Simulation summary

Kr + Sn system (two neutral atoms in free space), lowest-energy state found, zero impact parameter, as a function of c.m. collision energy
functional: scalar-relativistic r²SCAN
remark: not checked against measurements
distance of closest approach r_0 at E = 1 eV: 2.407 Å
distance of closest approach r_0 at E = 3 eV: 2.143 Å
distance of closest approach r_0 at E = 10 eV: 1.824 Å
distance of closest approach r_0 at E = 30 eV: 1.524 Å
distance of closest approach r_0 at E = 100 eV: 1.195 Å
distance of closest approach r_0 at E = 300 eV: 0.929 Å

Cu + Xe system (two neutral atoms in free space), lowest-energy state found, zero impact parameter, as a function of c.m. collision energy
functional: scalar-relativistic Hartree-Fock
remark: not checked against measurements
distance of closest approach r_0 at E = 1 eV: 2.504 Å
distance of closest approach r_0 at E = 3 eV: 2.039 Å
distance of closest approach r_0 at E = 10 eV: 1.687 Å
distance of closest approach r_0 at E = 30 eV: 1.401 Å
distance of closest approach r_0 at E = 100 eV: 1.113 Å
distance of closest approach r_0 at E = 300 eV: 0.881 Å